formula	case	functional	remark	result
bare monoclinic ZrO2(-111)	etch step *OH + *OH → *O + H2O(g) (H2O forming from OH and a neighbouring OH; once the site has reacted with 2 HBr), 1.33 nm² cell	rev-vdW-DF2//r2SCAN+rVV10	not checked against measurements; a better way to the gas may need less; a higher saddle may lie on the way; the initial surface may have a lower form; the saddle covers only a later part of the step	highest overall barrier between any state and a later state, with the desorption step counted 2.34 eV
surface reaction SiH₃SiH_ads → SiH₃_ads + SiH_ads on TaSi₂(101̄2), Si termination	-	rev-vdW-DF2	-	Si–Si distance at the transition state (breaking bond) 3.70 Å; imaginary frequency of the transition state (magnitude, rigid slab) 107 cm^-1; q_ads(TS), net Bader charge -0.28 e; ZPE correction to the forward barrier 0.03 eV
a-HfO₂ slab with 6.7 surface OH per nm²	reaction [C5H9O2]* + HfCp(NMe2)3 → NMe2* + [C5H9O2]Hf(C5H5)(NMe2)2* (HfCp(NMe2)3 = (cyclopentadienyl)tris(dimethylamido)hafnium) at a full inhibitor layer of pivalic acid (bound by tBuCOOH + OH* → C5H9O2* + H2O; 3.3 per nm²), less one molecule per cell,, 1.19 nm² cell	rev-vdW-DF2//r2SCAN+rVV10	not checked against measurements; an unconfirmed saddle; one patch of a glass that a learned potential made	transition-state energy referenced to the reactants at infinite separation 1.12 eV; reaction barrier from the adsorbed state 2.01 eV
wurtzite Al₀.₆₇Sc₀.₃₃N with 4.17% Gd on the cation sublattice	stress-free, one quasi-random Al30Sc16Gd2N48 cell, lowest unconstrained path found for polarization reversal in 48 formula units	GGA-PBEsol	not checked against measurements	ferroelectric switching energy barrier 59.9 meV per formula unit